DFT results

## fluorinated monoclinic ZrO2(001), with 7.5 bridging F per nm², surface O atom (bonded to 4 Zr; 2.5 Å below the surface's top heavy atom; one of 8 alike)
r²SCAN on r²SCAN+rVV10 geometries results
Bader effective charge of oxygen in the ground state: -1.35 e
Q$_{Bader}$ of O (final state, incl. core-hole charge): -0.84 e
difference between the highest and lowest initial-state O 1s shifts of like atoms: 0.16 eV

## OH-terminated amorphous SiO$_{2}$ (4.1 OH nm⁻²), surface O atom (bonded to H and Si, and to Al of the adsorbate; donating an H bond to O; 0.1 Å below the adsorbate-free surface's top heavy atom) beside intact adsorbed AlHMe2, 0.69 nm⁻² coverage
r²SCAN on r²SCAN+rVV10 geometries results
remark: one small patch, and a learned potential made the glass; the surface is metastable, as it has a lower form; at best metastable, as a reacted form is lower
Bader effective charge of oxygen in the ground state: -1.57 e
Q$_{Bader}$ of O (final state, incl. core-hole charge): -0.92 e

## InGaZnO$_{4}$ (indium gallium zinc oxide) (P2/m, No. 10), pair made of Al on the Zn site and a F interstitial, net charge 0, row-wise ordering of Ga and Zn atoms
r²SCAN results
O Bader charge (one atom, 1.8 Å from the defect center): -1.42 e
O Bader charge (one atom, 1.9 Å from the defect center): -1.42 e
O Bader charge (one atom, 2.1 Å from the defect center): -1.39 e
O Bader charge (one atom, 2.4 Å from the defect center): -1.35 e
Zn Bader charge (one atom, 2.6 Å from the defect center): 1.38 e
Ga Bader charge (one atom, 2.7 Å from the defect center): 1.95 e

## bare W(110), O atom (in C2H5O; bonded to C, and to W of the surface) of reacted Si(OEt)4 (split into C6H15O3Si (on W) and C2H5O (on W)), coverage 0.88 per nm²
r²SCAN on r²SCAN+rVV10 geometries results
remark: other products may be lower
Bader effective charge of oxygen in the ground state: -1.15 e
Q$_{Bader}$ of O (final state, incl. core-hole charge): -0.73 e
ΔN$_{Bader}$ of the adsorbate (core-hole state minus ground state, overestimates charge transfer): 0.57

## m-HfO$_{2}$, pair made of Ti on the Hf site and an O self-interstitial, charge -2, on the O site with 3 Hf at 2.04 to 2.14 Å, atom: O with 3 Hf at 2.06 to 2.22 Å and 5 O at 2.36 to 2.60 Å, part of the defect
r²SCAN results
ground-state partial charge on oxygen from Bader analysis: -1.28 e

## α-Al$_{2}$O$_{3}$, Te on the O site, charge 0, atom: O with 4 Al at 1.74 to 2.07 Å, 3.9 Å from the defect
r²SCAN results
ground-state partial charge on oxygen from Bader analysis: -1.68 e
Δq$_{Bader}$(O) relative to the pristine bulk: -0.01 e

## monoclinic HfO2(010) between W(110) electrodes, O atom (bonded to 3 W at 2.05 to 2.19 Å and 1 Hf at 2.06 Å; 1.3 Å outside the electrode's outer plane) in a stack
r²SCAN results
remark: one small model of the interface
Bader atomic charge Q$_{B}$(O) in the electronic ground state: -1.29 e

## bare Cu(111), O atom (bonded to C; O-C 1.15 Å) of intact adsorbed tricarbonyl(1,3-cyclohexadiene)ruthenium, coverage 1.14 per nm²
r²SCAN on r²SCAN+rVV10 geometries results
remark: at best metastable, as a reacted form is lower
Bader effective charge of oxygen in the ground state: -1.16 e
Q$_{Bader}$ of O (final state, incl. core-hole charge): -0.73 e
ΔN$_{Bader}$ of the adsorbate (core-hole state minus ground state, overestimates charge transfer): 0.83